DFT results

formula  functional  remark  harmonic free energy of adsorption at 10 Pa and 200 °C [eV]  harmonic free energy of adsorption at 10 Pa and 300 °C [eV]  harmonic free energy of adsorption at 10 Pa and 400 °C [eV]
CH2CHCCH surface species on a NiAl(100) slab with aluminum termination  optB88-vdW//rev-vdW-DF2  the same calculation in rev-vdW-DF2 missed its lab check on binding energies  -2.39  -2.09  -1.78